Computed values

Calculations on a single iron adatom on a bare NiAl(110) surface (adsorption only, no surface reaction) with r2SCAN+rVV10 (remark: this method missed its lab check) yield an energy gain on adsorption of an isolated atom, E(slab) + E(free atom) − E(adatom/slab) of 3.55 eV.
With HSE06 ΔSCF on r2SCAN geometries, we obtain for a F–La defect pair (F_{O}–La_{Hf}) in monoclinic hafnium oxide (charge -2, on the O site with 3 Hf at 2.04 to 2.14 Å, atom: O with 2 Hf at 1.98 to 2.07 Å and 1 La at 2.23 Å, 2.2 Å from the defect) (remark: such values missed their lab check) an O 1s binding energy shift with respect to the corresponding site in the pristine bulk of -0.83 eV and an O 1s XPS chemical shift vs. the mean of all oxygen sites in the defect-free crystal of -1.09 eV.
With r2SCAN+rVV10, we obtain for the etch step (*O)3Si(OCH3) + HCl(g) → (*O)2SiCl(OCH3) + *OH (HCl breaking the Si-O back bond) on α-SiO2 (cristobalite) (101) functionalized with 4.9 OCH3 groups per nm² (simulation cell of 1.63 nm²) a length of the newly formed Si–Cl bond in the product of 2.09 Å and a length of the newly formed O–H bond in the product of 0.96 Å.
With HSE06 on r2SCAN geometries, we obtain for Au_Ga substitutional defect in the Ga core of a 60° full dislocation in gallium arsenide (GaAs) (space group F-43m, #216) (Burgers vector 1/2⟨110⟩, line along ⟨110⟩, glide plane (111), core structure: glide set, with a 5/7 ring and a single period, one defect per 16.0 Å of line) (remark: not checked against measurements; includes the potential of a charged line, which depends on the cell) an ε(0/-2) − E_VBM,bulk at the core of 0.63 eV.
Calculations on a Hf-for-Mg substitution in magnesium oxide (MgO) (space group Fm-3m, #225) (charge 0, spin 1, about C2h symmetry, nucleus: O with 6 Mg at 2.10 to 2.11 Å, 3.64 Å from the atom with the most spin, mean of 4 alike) with PBEsol on HSE06 geometries (remark: another electronic state than HSE06's; not a gapped ground state in this method) yield an a_iso(¹⁷O) of -15.6 MHz, an axial component of the ¹⁷O hyperfine tensor, (A∥ − A_iso)/2 of -0.32 MHz, a ¹⁷O quadrupolar coupling constant CQ of 0.22 MHz and a N↑ − N↓ in the atom's Voronoi cell of 0.011 electrons.
Calculations on an O atom (bonded to 2 In, 1 Ga and 1 Zn at 1.84 to 2.25 Å) in amorphous multicomponent oxide with In, Ga and Zn cations in a mole ratio of 2:3:1 (sample 4, generated by quenching, no defect introduced) with HSE06 on r2SCAN geometries (remark: such values missed their lab check; a learned potential made the glass) yield a ¹⁷O NMR quadrupolar coupling parameter C_Q of 2.10 MHz.
Calculations on B on Si's site next to interstitial F in zinc-blende SiGe (space group F-43m) (an ordered alloy, charge -1, spin 1/2, about C3v symmetry, nucleus: Si with 4 Ge at 2.36 to 2.40 Å, 2.36 Å from the atom with the most spin, mean of 3 alike) with r2SCAN on HSE06 geometries (remark: this charge is never the stable one; probably depends on the cell's size; the isotropic part lacks core polarization) yield a ²⁹Si Fermi contact term of -73.0 MHz and an anisotropic ²⁹Si hyperfine constant b (A∥ = a + 2b) of -2.40 MHz.
Calculations on a Ge–Si defect pair (Ge_{Zr}–Si_{Zr}) in baddeleyite (zirconia) (charge -1, spin 1/2, about C1 symmetry, nucleus: Zr with 7 O at 2.05 to 2.27 Å, 3.64 Å from the atom with the most spin) with PBEsol on HSE06 geometries (remark: this charge is never the stable one; the isotropic part is numerically unsure by about 3 MHz; the isotropic part lacks core polarization) yield a ⁹¹Zr Fermi contact term A_iso of -4.64 MHz.
Calculations on the reaction Ru(hfac)2(CO)2* → Ru(hfac)(CO)2* + hfac* on Ru(0001) (hfac: hexafluoroacetylacetonate) with rev-vdW-DF2 (remark: this method puts whole depositions too far uphill) yield a surface reaction energy ΔE, each adsorbate in its own cell of -1.68 eV.
With r2SCAN+rVV10, we obtain for a wurtzite Al0.67Sc0.33N(0001) film sandwiched between Ta-terminated TaN(111) electrodes under short-circuit conditions (8 cation planes thick, ordered alloy with zigzag chains of the rarer cation, rock-salt TaN strained to fit the film, abrupt single-domain model, polarized from bottom to top, with one N moved from the film's outermost layer into the electrode at the bottom interface, one per 55 Å², neutral cell, planes counted from the interface that the polarization points away from) (remark: not checked against measurements; the electrode is strained by up to 5.4%; an electrode reconstructed) an out-of-plane polar off-centering of cations relative to anions in cation plane 1 of 0.36 Å, an out-of-plane polar off-centering of cations relative to anions in cation plane 2 of 0.46 Å, an out-of-plane polar off-centering of cations relative to anions in cation plane 3 of 0.47 Å, an out-of-plane polar off-centering of cations relative to anions in cation plane 4 of 0.47 Å, an out-of-plane polar off-centering of cations relative to anions in cation plane 5 of 0.47 Å and an out-of-plane polar off-centering of cations relative to anions in cation plane 6 of 0.47 Å.
With r2SCAN+rVV10 on rescaled rev-vdW-DF2 geometries, we obtain for a single Sc_Rh defect on a site 0.7 Å under the stepped (211) surface of Rh (remark: the same calculation in rev-vdW-DF2 missed its lab check on pure metals; the slab may have a lower magnetic state) a substitution energy E_sub (Sc on the Rh site, elemental solid reference states) of -2.98 eV and an energy change on moving the impurity to this site from an equivalent site 4.5 Å below the surface of -1.03 eV.
With RPBE//r2SCAN+rVV10, we obtain for the reaction Ag(TMEDA)* + Cl* → Ag vacancy + AgCl(TMEDA)(g) (TMEDA = tetramethylethylenediamine) at a top Ag atom (originally bonded to 4 Cl) on (100) facet of AgCl (surface area of 1.81 nm² per cell) (remark: not checked against measurements; the whole slab distorted, so it may not be the real surface) a ΔE_des of the etch product of -0.44 eV.
Calculations on the oxidation of the Si-Si bond in the SiF3-Si(GeH3)3 cluster (a model for SiGe) by CH3C(O)OOH in aqueous medium (multistep oxidation in 1 M etchant with 3 extra explicit solvent waters) with ωB97M-V/SMD//B3LYP-D4 (remark: this method missed its lab check) yield a ΔE‡_elec(gas) contribution to ΔG‡ (25 °C) of 27.6 kJ/mol, a continuum solvation term of the activation Gibbs energy ΔG‡ at 25 °C of -40.2 kJ/mol, a zero-point correction to the Gibbs free energy barrier at 25 °C of 1.9 kJ/mol, a thermal correction to ΔH‡ at 25 °C (ZPE not included) of 0.0 kJ/mol and a −TΔS contribution to ΔG‡ at 25 °C of 58.7 kJ/mol.
Calculations on a Cr-for-Sn substitution in rutile tin dioxide (space group P42/mnm, #136) (charge -1, spin 3/2, about D2h symmetry, nucleus: O with 3 Sn at 2.06 to 2.07 Å, 4.27 Å from the atom with the most spin, mean of 8 alike) with PBEsol on HSE06 geometries (remark: not a gapped ground state in this method) yield an a_iso(¹⁷O) of -3.65 MHz, an axial component of the ¹⁷O hyperfine tensor, (A∥ − A_iso)/2 of -0.14 MHz, a ¹⁷O quadrupolar coupling constant CQ of 6.47 MHz and a N↑ − N↓ in the atom's Voronoi cell of 0.003 electrons.
Calculations on the WOF(OH)4²⁻ ion in water solution (geometry: octahedral, multiplicity: 2) with ωB97M-V/SMD//B3LYP-D4 with 12 explicit outer waters yield a combined IAO charge of all outer-sphere H2O molecules of -0.61 e.
With RPBE on rescaled r2SCAN geometries, we obtain for C trapped at a vacancy of P in MoP (space group P-6m2) (C next to 6 Mo, including the vacancy's formation, C taken from diamond, removed P referred to the pure element) (remark: not checked against measurements) a solution energy without ZPE correction of 2.13 eV.
With r²SCAN, we obtain for a Ga atom (bonded to 4 O; 2.57 Å from the defect) at interstitial H (charge -1; as a hydroxyl; nearest metals In at 2.6 Å, Ga at 2.6 Å, In at 2.6 Å, In at 2.6 Å and Ga at 2.9 Å) in amorphous multicomponent oxide with In, Ga and Zn cations in a mole ratio of 3:2:1 (remark: not checked against measurements; a learned potential made the glass; it may ionize in a larger cell; metals trap two of the electrons, and in HSE06 such forms are almost never as stable as charge +1; without the cell's charged background, about 0.2 eV higher per unit of positive charge; with the core hole its sign may differ) an initial-state Ga 1s binding energy relative to the average for gallium in the defect-free film of 0.25 eV and an initial-state chemical shift of the Ga 1s XPS binding energy from the same atom's defect-free value of -0.20 eV.
With r2SCAN ΔSCF on r2SCAN+rVV10 geometries, we obtain for a Br atom (no bond to the surface; accepting 3 H bonds from O) of reacted HBr (split into Br (with no bond to the surface) and H (on O)) on Si(111), with one OH on each top Si atom (coverage 0.87 per nm²) (remark: not checked against measurements; an idealized termination; other products may be lower) an EB(Br 3d5/2) − EB(Br 3d5/2, Br bonded to H in HBr gas) of -4.47 eV, an initial-state contribution to the bromine 3d5/2 chemical shift from bromine bonded to hydrogen in HBr vapour of -2.07 eV and a final-state relaxation contribution to the Br 3d5/2 chemical shift from bromine bonded to hydrogen in the free HBr molecule of -2.40 eV.
With r2SCAN+rVV10, we obtain for Re3 supported on 4H-SiC(0001) with one H bonded to every surface Si atom (putative ground state, reactive adsorption included) (remark: it reacts with the surface, and a lower structure may well be missing) a minimum Re-Re interatomic distance in the cluster of 2.24 Å, a shortest interatomic distance to H in the surface of 1.68 Å, a net Bader charge of the cluster of 0.49 e, a sum of the Hirshfeld spin moments of the cluster atoms of 0.7 μB and an adhesion energy of the cluster to the support, without cluster relaxation energy (positive = attractive) of 7.42 eV.
With PBE0-D3(BJ)/SMD//B3LYP-D4, we obtain for aqueous-phase H3PO4 attack cleaving the Sn–N linkage of the SnF3-NHSn(OH)3 cluster representing an oxidized tin nitride surface (3 additional explicit water molecules, 1 M etchant, pathway in which the metal first binds the incoming group) (remark: this method missed its lab check; the metal has fewer neighbors than in many solids, so may react far more easily than its film; the metal may hold too few waters; ωB97M-V's barriers on metals are below measured ones; forms with a further bridge, which can be much lower, were left out) a ΔG‡ at 25 °C (maximum rise in G from the reactants or any prior minimum) of 99.3 kJ/mol and a base-10 logarithm of the per-bond Eyring rate in s⁻¹ at 25 °C and an etchant concentration of 1 mol L⁻¹ of -4.6.
With GGA-PBEsol, we obtain for In_{i} migration in zircon-type hafnium silicate (path: the lowest for long-range travel along one line, charge +1) (remark: a rival form or path lies close; not checked against measurements) a lowest principal component of the activation elastic dipole tensor, transition state minus the orientation average of the ground state (positive if the crystal expands) of -2.8 eV, an intermediate principal value of the saddle-point elastic dipole tensor relative to the orientation-averaged ground state (positive = expansive) of 0.0 eV and a highest principal value of the activation elastic dipole tensor (saddle point minus orientation-averaged ground state, positive for expansion) of 1.8 eV.
Calculations on C on O's site near the interface of amorphous Al2O3 on β-Ga2O3(-201) (0.8 Å into the β-Ga2O3 from interface 1) with HISS (remark: one site in one model; the defect moves or rebonds away from this site; includes a wider rearrangement of the stack; the same calculation in HSE06 missed its lab check) yield an ε(+6/+4) above the β-Ga2O3 valence band maximum of 3.20 eV.
Calculations on the polar Pca2₁ phase of HfO2 with 6.25 cat.% Sr and compensating vacancies on 3.12% of O sites ((001)-oriented film at -2% biaxial strain, single Hf30Sr2O62 special quasirandom structure, lowest unconstrained polarization-switching path found for 32 formula units) with LDA (remark: not checked against measurements; the path passes a structure below both polar states) yield a ferroelectric switching energy barrier of 14.2 meV per formula unit.
With r2SCAN with a full core hole, we obtain for an O atom (neighbours Ga at 1.80 Å (which has 4 O), Ga at 1.86 Å (6 O), Ga at 2.33 Å (5 O); 3.69 Å from the defect) at an O vacancy (charge 0; the missing O was bonded to 3 Ga; nearest metals Ga at 1.3 Å, Ga at 1.4 Å, Ga at 3.0 Å, Ga at 3.2 Å and Ga at 3.5 Å) in amorphous Ga-Zn mixed oxide with a molar Ga-to-Zn ratio of 5:1 (broadened by 1 eV, energy scale aligned to the experimental peak of ZnO) (remark: not checked against measurements; a learned potential made the glass; includes a lasting rearrangement of the glass) an O K-edge σ_abs at peak 1 of 2 of 0.91 Mb and an O K-edge XANES peak height (absolute cross section, 2nd of 2 peaks) of 0.77 Mb.
With B2GP-PLYP-D3(BJ)//ωB97X-D3(BJ), we obtain for the gas-phase ion-pair formation e⁻ + Hf(OMe)4(thf) → Hf(OMe)4⁻ + THF⁺ + e⁻ (thf: tetrahydrofuran) (remark: not checked against measurements) a thermochemical onset at 0 K of 10.76 eV.
Calculations on an O atom (bonded to 1 Ga and 3 Zn; to 1 Ga and 2 Zn without the defect; 3.16 Å from the defect) at interstitial H (charge -1; as H on metal; nearest metals Zn at 1.6 Å, In at 2.6 Å, Zn at 2.7 Å, Ga at 3.1 Å and Zn at 3.1 Å) in amorphous multicomponent oxide with In, Ga and Zn cations in a mole ratio of 5:1:6 with r²SCAN (remark: not checked against measurements; a learned potential made the glass; usually not the lowest form at this charge; includes a lasting rearrangement of the glass; without the cell's charged background, about 0.2 eV higher per unit of positive charge; with the core hole its sign may differ) yield an initial-state O 1s binding energy relative to the average for oxygen in the defect-free film of 0.25 eV and an initial-state chemical shift of the O 1s XPS binding energy from the same atom's defect-free value of 0.43 eV.
With HSE06, we obtain for Hf on La's site next to a vacancy of La in hexagonal La2O3 (space group P-3m1) (charge +1, spin 1/2, about C1 symmetry, nucleus: La with 8 O at 2.29 to 2.95 Å, 2.79 Å from the atom with the most spin) (remark: a lower, rearranged state exists) a N↑ − N↓ in the atom's Voronoi cell of 0.000 electrons and an atomic d spin population ρd (PAW sphere) of -0.001 electrons.
With r2SCAN+rVV10, we obtain for an O atom (in C2H7OSn; bonded to H and Sn, and to Zn of the surface; donating an H bond to O) of the adsorbed product of the step O-SnMe3* + H2O → O-SnMe2(OH)* + CH4 (earlier: SnMe4 binds at O-H and loses Me as CH4) on hydroxylated wurtzite ZnO(0001) (5.6 bridging OH/nm²) (coverage = 0.92/nm2) (remark: the slab has an unscreened polarization field; the product may have lower forms) a d_O-H of 1.03 Å, a d_O-Sn of 2.02 Å, an O(adsorbate)-Zn(surface) bond distance of 2.03 Å, a H···acceptor distance of the hydrogen bond donated to O of 1.53 Å and a height above the topmost non-hydrogen atom of the adsorbate-free surface of 0.7 Å.
With r2SCAN+rVV10, we obtain for an unsupported (111) nanosheet comprising 6 cationic layers of orthorhombic Pca21-Hf0.5Zr0.5O2 (polar axis c, Hf and Zr in alternate planes, with 1 × (OH⁻ added on the positive face and H⁺ added on the negative face), doped with 1 Sr for Hf and 1 O vacancy per 45 Å² cell, dopants in the outermost cation layer at the polarization's positive face) (remark: this method missed its lab check; includes a lasting rearrangement of the host; the doped film is only metastable with the dopants in the middle; includes a rearrangement of a face with the dopants in the middle) an E_seg (vs. film center, < 0 favorable) of -2.832 eV per Sr.
Calculations on the reaction Se-Se + HCl → Se-Cl + H-Se of one molecule with one Se-Se bond in As2Se3 (amorphous) (reacting bond 2.36 Å long, chosen for a low transition-state energy, attacked atom Se bonded to 1 Se and 1 As, leaving atom Se bonded to 1 Se and 1 As, angle 99° to the bond) with r2SCAN+rVV10 (remark: barely checked against measurements; a learned potential made the glass; other bonds change too; probably about 0.2 eV too low, to judge by coupled cluster on molecules; the highest of 2 saddles; a higher saddle may lie on the way) yield a TS energy (relative to the isolated molecule and bare glass) of 0.95 eV and an ETS − E(lowest state of the molecule beside the bond) of 0.74 eV.
Calculations on a surface O atom (bonded to H and Ga, and to Zr of the adsorbate; accepting an H bond from O; 0.6 Å below the adsorbate-free surface's top heavy atom) beside the adsorbed product of the step O-H* + Zr(NMe2)4 → O-Zr(NMe2)3* + HNMe2 on (010)-oriented β-Ga2O3 with a hydroxylated surface (terminal OH: 5.8 × 10¹⁴ cm⁻², bridging OH: 5.8 × 10¹⁴ cm⁻²) (coverage = 0.73/nm2) with r2SCAN+rVV10 (remark: the product may have lower forms) yield a d_O-H of 0.96 Å, a d_O-Ga of 2.13 Å, an O(surface)-Zr(adsorbate) bond distance of 2.25 Å and a H-to-acceptor distance in the hydrogen bond received from oxygen of 1.63 Å.
With HSE06 ΔSCF, we obtain for an Al atom (bonded to 5 O at 1.81 to 1.96 Å; 3.4 Å from the defect's centre; 2.3 Å into the amorphous Al2O3 from the interface) at interstitial O (charge +2; spin moment 2 μB; 0.6 Å into the amorphous Al2O3 from the interface) in a stack of Hf0.5Zr0.5O2 (orthorhombic, (100) orientation) on Al2O3 (amorphous) (remark: atoms' shifts narrowly missed their lab check; one small model of the interface; the alloy is an ordered stand-in; the mean of any spin-split line; a lower structure may be missing; the frozen core made Al's shifts 12% off in test molecules) an EB − ⟨EB⟩ for Al 2p (average taken inside the amorphous Al2O3 without the defect) of 0.94 eV.